DFT results

Ti5CoAs2 (I4/mcm) | DFT (r2SCAN) | formation energy: -0.74 eV/atom
ScBa2O3Cl (P4/nmm, No. 129) | DFT (r2SCAN) | formation energy: -3.31 eV/atom
Ir3ZnGa2 (P4/mmm) | DFT (r2SCAN) | formation energy: -0.43 eV/atom
Cd(NO3)(OH)·H2O (Pbca, No. 61) | r2SCAN+rVV10 | formation energy: -0.93 eV/atom
Li3Y2NpS6 (C2/m) | DFT (r2SCAN) | formation energy: -2.04 eV/atom
Sc6Fe2Co (Immm) | DFT (r2SCAN) | formation energy: -0.02 eV/atom
RbNiI3 (P63/mmc) | r2SCAN+U+rVV10 | formation energy: -0.83 eV/atom
ZnPdNiMg (I-4m2, No. 119) | DFT (r2SCAN) | formation energy: -0.40 eV/atom
YMgSi2 (I41/amd) | DFT (r2SCAN) | formation energy: -0.51 eV/atom
AsP (C2/m, No. 12) | r2SCAN+rVV10 | formation energy: 0.06 eV/atom
PbSr2BaBr8 (Pmmm, No. 47) | r2SCAN+rVV10 | formation energy: -2.08 eV/atom
PuKH2Br8 (P-1, No. 2) | r2SCAN+rVV10 | formation energy: -1.04 eV/atom
TbP5O14 (P21/c, No. 14) | DFT (r2SCAN) | formation energy: -2.54 eV/atom
In6Zr5Y (Immm, No. 71) | DFT (r2SCAN) | formation energy: -0.43 eV/atom
Y4CaSrS8 (R3m, No. 160) | r2SCAN+rVV10 | formation energy: -2.33 eV/atom
Co5NiMgO12 (P1, No. 1) | r2SCAN+U+rVV10 | formation energy: -1.12 eV/atom